Ti4AlB5 (space group Cmcm) by LDA -> bulk modulus B 217 GPa